Crystal, Case, Functional, Remark, Result
"thermal ALD of Mo5Si3 on Si-terminated Mo5Si3(110) from MoOCl4, then SiH4", "doses: 10 Pa for 2 s then 100 Pa for 10 s, with 5 s purges", a mean-field microkinetic model on rev-vdW-DF2 (worse than guessing on published processes), "this model missed its lab check; saturation is unsure, as dense layers rebuild the surface; no growth of Mo5Si3, with solid SiO2 favoured; that may be false, as this functional puts deposition too far uphill", net growth per cycle (GPC) of Mo at 400 °C 0.00 atoms/nm²; net growth per cycle (GPC) of Si at 400 °C 0.00 atoms/nm²
"thermal ALD of MoSi2 on Mo/Si-terminated tetragonal MoSi2(110) from Mo(N(CH3)2)4, then Si3H8", "doses: 10 Pa for 2 s then 100 Pa for 10 s, with 5 s purges", a mean-field microkinetic model on optB88-vdW//rev-vdW-DF2 (worse than guessing on published processes), "this model missed its lab check; growth from the precursor alone may be false; the model has no sink for the precursor's carbon, so any that stays limits growth; saturation is unsure, as dense layers rebuild the surface; unlimited, CVD-like growth from an endless supply of gas, with solid C favoured", net growth per cycle (GPC) of Mo at 200 °C 0.46 atoms/nm²; net growth per cycle (GPC) of Si at 200 °C 0.91 atoms/nm²